Calculations on KSeO2F [P21/m] with HSE yield a formation energy from the elements of -1.56 eV atom⁻¹.
With r2SCAN+rVV10, we obtain for LiVIrGa [F$\bar{4}$3m] a formation energy from the elements of -0.57 eV atom⁻¹.